With PBEsol, we obtain for Sb substituting for Se (site 5 of 6) in a sheet of Pt2SSe3 (5.56% Sb) a density of states within about 0.4 eV of the Fermi level of 0.385 states/eV per atom.
With optB86b-vdW, we obtain for a Zr substitutional on Ta in Hf2Ta2V3C7 (R-3m) (16.7% Zr doping) a density of states within about 0.4 eV of the Fermi level of 0.417 states/eV per atom.
With CHGNet 0.3.0 (machine-learned potential), we obtain for the (110) surface of Rb2SiF6 (Fm-3m) (11.9 Å film) a surface energy of 0.16 J/m².
Calculations on an isolated sheet of ordered Hf0.6Zr0.4S1.8Te0.2 (Cm) (thickness 1 layer) with HSE06+D3 yield an ionization potential of 5.69 eV.
Calculations on ordered Cs1.5Rb0.5PdH4 (P-4) with mBEEF yield a volume of 24.9 Å³ per atom.
With mBEEF, we obtain for Ba2TaNbO6 (Fm-3m) a reflectance at 589 nm of 28.52 %, a refractive index at 589 nm of 0.447, an extinction coefficient at 589 nm of 0.639, a refractive index at 193 nm of 2.188 and an extinction coefficient at 193 nm of 1.413.
With HSE06, we obtain for the AgSnBi(100) surface (I4mm) (8.4 Å thin film) (remark: doubtful: it includes the strain energy of another functional's geometry) a surface energy of 0.47 J/m².
Calculations on a Hf substitutional on Zr (6-fold site) in Zr3Ge2 (P4/mbm) (16.7% Hf doping) with PBEsol yield a density of states within about 0.4 eV of the Fermi level of 0.694 states/eV per atom.
With PBEsol, we obtain for HfTa3N6 (P21/m) a density of states within about 0.4 eV of the Fermi level of 0.219 states/eV per atom.
Calculations on ordered Sn0.2Ge0.8S0.2Te0.4Se0.4 (Pm) with PBEsol yield a density of 5.834 g/cm³, a mean distance to the nearest neighbour of 2.680 Å, a lattice constant a of 7.015 Å, a lattice constant b of 4.040 Å, a lattice constant c of 17.32 Å and a β of the conventional cell of 97.75 °.
With LDA, we obtain for an Au substitutional on Ga in HfCuGaAl (Pmmm) (1 in every 8 substituted) a density of states within about 0.4 eV of the Fermi level of 0.408 states/eV per atom.
With vdW-DF, we obtain for a (110) film of Zr5In3 (about 8 Å thick ({101} on the underlying tetragonal axes), with Sn for the outermost In) a theoretical band gap of 0.00 eV.
With r2SCAN, we obtain for C40 TaSi2 a density of states within about 0.4 eV of the Fermi level of 0.289 states/eV per atom.
Calculations on the LaLuO3(11-20) surface (P63/mmc) (5.7 Å thin film) with PBEsol yield an electron affinity of 1.74 eV.
With r2SCAN, we obtain for a Mn substitutional on Ni in CoPd2Ni (Cmmm) (1 in every 8 substituted) a density of states within about 0.4 eV of the Fermi level of 0.850 states/eV per atom, a spin polarisation near the Fermi level of -67.49 %, a net spin moment of the cell of 32.01 μB and a largest spin moment on one atom of 4.039 μB.
Calculations on TiSbTe (C2/m) with HSE06 (remark: doubtful: the average over energy may be far from the value at the Fermi level itself, and can even change the other way) yield a density of states within about 0.4 eV of the Fermi level of 0.172 states/eV per atom.